First-principles data

## O interstitial in amorphous InGaZnO4 (cooling rate 3 K/ps), at a site where it rests at charge 0 as a peroxide ion, with O bonded to Zn at 1.97 Å, Ga at 2.11 Å, In at 2.29 Å, and O bonded to Zn at 2.08 Å, Zn at 2.14 Å
HSE06 (relaxed in HSE06) results
remark: a learned potential made the glass; not checked against measurements, and a related check on crystals missed; one site in one model
(-/2-) thermodynamic transition level below the conduction band edge: 1.27 eV
(-/2-) thermodynamic transition level above the valence band edge: 1.39 eV